Calculated properties

AlCZr₂(11-20) surface (space group R-3m), film 6.6 angstroms in thickness
functional: r²SCAN
vacuum work function: 3.1 eV

RuSn₂ (space group I4/mcm), substitutional yttrium on the ruthenium site (Y_Ru), 1/8 substitution
functional: MACE-MPA-0 (machine-learned potential)
substitution energy E_sub: -0.1 eV

AlCCrTa(11-20) surface (space group P-6m2), film 7.4 angstroms in thickness
functional: PBEsol
remark: doubtful
surface energy per unit area: 2.9 J m⁻²

Eu2H3Cl (space group P-3m1)
functional: optPBE-vdW
calculated occupied-unoccupied gap: 0.000 eV

CoH₆LaSr (space group F-43m), substitutional palladium on the cobalt site (Pd_Co), 1/8 substitution
functional: PBEsol
lattice parameter a: 7.296 Å
doped-site bond distance d_avg, averaged over the 6 nearest neighbours: 1.825 Å
per-atom volume change ΔV/V0: 1.055 %

Fe₄Hf₅Pd (space group P4/mmm)
functional: PET-OMat-S (machine-learned potential)
remark: without LO-TO splitting
highest-frequency Γ mode without LO–TO splitting: 233 1/cm

Hf₃RuZn₂(110) surface (space group P4/mmm), film 9.1 angstroms in thickness
functional: HSE06
vacuum work function: 4.4 eV

AgAu₂Nb(110) surface (space group P4/mmm), film 4.1 angstroms in thickness
functional: PBEsol+DMFT
largest long-lived d-shell local moment in the paramagnetic state: 0.324 Bohr magnetons
largest instantaneous d-shell moment m_inst: 1.812 Bohr magnetons
quasiparticle mass enhancement: 1.190

Ba5Co5O14 (space group P-3m1), F substituting for O (site 1 of 3), 1 in 14
functional: WC
remark: doubtful: it includes the strain energy of another functional's geometry
substitution energy E_sub: -1.8 eV

Na₂O₄U(100) surface (space group Pbam), film 14.2 angstroms in thickness
functional: MACE-MPA-0 (machine-learned potential)
surface energy per unit area: 0.6 J m⁻²

Si₂Ti₂W, (101)-oriented film, ~11 Å thick, indexed on the ordered crystal's axes, outermost Ti replaced by Zr
functional: PBEsol
density of states N(E) averaged over approximately EF ± 0.2 eV: 0.524 states/eV per atom

Pd7Cu3 (space group C2/m), neutral Pd vacancy (site 2 of 4), 30-atom cell
functional: r²SCAN
average nearest-neighbor outward relaxation at the defect site: -0.044 Å
maximum host-atom displacement Δr_max: 0.119 Å